Computed values

1. orthorhombic Au1 Cs1 P1 Rb1 (Amm2), Ge_{P} (6-fold site), 1 in 8: r²SCAN energy of substitution 1.33 eV
2. tetragonal As2 Ga4 P1 Sb1 (P-4m2), S_{As}, 1 in 8: WC (remark: doubtful: it includes the strain energy of another functional's geometry) energy of substitution 0.08 eV
3. tetragonal Ga1 Ge1 Mn1 (P4/nmm), Li_{Ga}, 1 in 8: MACE-MPA-0 (machine-learned potential) energy of substitution -0.02 eV
4. orthorhombic Ag1 B1 Hg2 S4 (Pmn2_1), Tl_{Hg}, 1 in 8: GGA-PBEsol energy of substitution 0.55 eV
5. BaSe3 (P21212), P substituting for Se (site 2 of 3), 1 in 24: r²SCAN energy of substitution 1.59 eV
6. cubic C1 Mn3 Sn1 (Pm-3m), Ge_{C}, 1 in 8: GGA-PBEsol energy of substitution 4.82 eV
7. vysotskite (PdS) (P42/m), Al substituting for Pd (site 3 of 3), 1 in 16: r²SCAN energy of substitution -0.94 eV
8. V4SnC2Se (P-6m2), P substituting for C, 1 in 8: HSE energy of substitution 0.40 eV
9. Ba2Ru7O18 (P-1), Sn substituting for Ru (site 4 of 4), 1 in 7: MACE-MPA-0 (machine-learned potential) energy of substitution -1.51 eV
10. akimotoite (MgSiO3) (R-3), Pt_{Mg}, 1 in 8: rev-vdW-DF2 (remark: doubtful: it includes the strain energy of another functional's geometry) energy of substitution 8.36 eV
11. triclinic As1 Ga2 In3 Sb4 (P1), Mg_{In} (next to 1 As and 3 Sb), 1 in 9: optB88-vdW (remark: doubtful: it includes the strain energy of another functional's geometry) energy of substitution -0.25 eV
12. hexagonal B4 Mo1 Ti1 (P6/mmm), O_{B}, 1 in 16: r²SCAN+rVV10 energy of substitution 0.98 eV